At the r2SCAN meta-GGA level, Na8Sb2S9 (P-3m1) shows a volume of 29.5 Å³ per atom. At the r2SCAN's bands fitted to HSE06's (with spin-orbit coupling) level, PbTe (R-3m) (temperature: 600, bands: hse06, doping: 20) shows a band gap of the bands used, in HSE06 with spin-orbit coupling, negative for an overlap of 0.10 eV. At the HSE06+D3 level, monoclinic Ag<sub>2</sub>CO<sub>3</sub> shows a computed least direct gap of 2.77 eV, a density of 6.16 g/cm³ and an energy above competing phases of -80 meV/atom. Experiment gives it a density of 6.08 g/cm³ (298 K). At the HSE06 hybrid DFT level, O<sub>2</sub>Rb<sub>3</sub>S<sub>2</sub>V (Fmm2, #42) shows a computed band gap of 3.26 eV. According to r2SCAN+rVV10, Zn12As2S15 (Cm) has an energy of formation of -0.79 eV per atom. According to an independent-particle absorption spectrum (r2SCAN, shifted to G0W0's gap), CdF<sub>12</sub>Ge<sub>2</sub>K<sub>2</sub> (P-4, #81) (gap: G0W0, wavelength: 193, thickness: 500) has a computed height of the onset of absorption above the band gap of 0.48 eV, a refractive index at 193 nm of 1.39 and a birefringence at 193 nm of 0.002. At the r2SCAN meta-GGA level, Ag3TeSe3Cl (R3m) shows an electronic permittivity by r2SCAN of 7.04. According to r2SCAN meta-GGA, B<sub>3</sub>Mo<sub>3</sub>Ni (Cmcm, #63) has a volume of 10.2 Å³ per atom.